[r2SCAN on r2SCAN+rVV10 geometries] a-HfO₂ (6.7 F/nm²), surface Hf atom (bonded to 4 O and 2 F, and to Cl of the adsorbate; 3.2 Å below the adsorbate-free surface's top heavy atom) beside intact adsorbed HfCl4, surface coverage 0.84 nm⁻² (remark: one small patch, and a learned potential made the glass; the surface is metastable, as it has a lower form; a bond of the surface opens): Hf Bader charge (ground state) = 2.68 e, q_Bader(Hf) with the core hole (hole charge included) = 2.83 e
[r²SCAN] orthorhombic Hf0.5Zr0.5O2 between TiN(111) electrodes with 5.6 more O per nm², Hf atom (bonded to 6 O at 2.01 to 2.31 Å and 1 F at 2.08 Å; bonded to the added F; 2.7 Å into the orthorhombic Hf0.5Zr0.5O2 from the electrode's outer plane that the polarization points towards) at F on O's site (3.8 Å into the orthorhombic Hf0.5Zr0.5O2 from the electrode's outer plane that the polarization points towards) in a stack (remark: one small model of the interface; the oxide has a head-to-head domain wall): Hf Bader charge (ground state) = 2.65 e, number of extra electrons on the core-ionised atom in bands within approximately 1 eV of the Fermi level = 0.81
[r²SCAN] monoclinic HfO₂(001) slab confined between the (001) faces of two TaN electrodes, Hf atom (bonded to 1 H at 1.97 Å and 5 O at 1.99 to 2.26 Å; bonded to the added H; 3.2 Å into the monoclinic HfO2(001) from the electrode's outer plane) at interstitial H (1.8 Å into the monoclinic HfO2(001) from the electrode's outer plane) in a stack (remark: one small model of the interface; the stack has a lower, rebuilt form): Hf Bader charge (ground state) = 2.64 e, number of extra electrons on the core-ionised atom in bands within approximately 1 eV of the Fermi level = 0.80
[r²SCAN] Ni₂Al₃ (space group #164), Hf diffusion via vacancies, starting from an Hf_Ni–V_Ni pair, whose minimum-energy arrangement puts Hf on the Al sublattice: Bader charge on Hf at the saddle point = 1.01 e, local magnetic moment on Hf in the transition state = 0 μB, V_rel (saddle point) = 15.9 Å^3, minimum Hf-Ni distance at the transition state = 2.61 Å, minimum Hf-Al distance at the transition state = 2.62 Å
[r²SCAN] cubic Y₂O₃, complex formed by Si substituting for Y and Hf substituting for Y, charge 0, on the Y site with 6 O at 2.25 to 2.33 Å, atom: Hf with 6 O at 2.03 to 2.23 Å, part of the defect: net Bader charge on Hf in the ground state = 2.60 e